{"compound": "HBr on the 2×1 reconstructed Si(100) surface terminated by one H per dimer atom", "system": "non-dissociative adsorption, θ = 0.85 nm⁻²", "method": "CCSD(T)-corrected RPA+rSE//r2SCAN+rVV10", "remark": "not checked against measurements", "ΔE_ads (negative means binding) [eV]": -0.18}
{"compound": "Ta(NtBu)(NEt2)3 adsorbed on amorphous Al2O3 with 7.2 OH per nm²", "system": "coverage 0.45 per nm², intact", "method": "rev-vdW-DF2//r2SCAN+rVV10", "remark": "not checked against measurements; one small patch, and a learned potential made the glass; the surface is metastable, as it has a lower form; at best metastable, as a reacted form is lower in r2SCAN+rVV10", "ΔE_ads (negative means binding) [eV]": -1.19}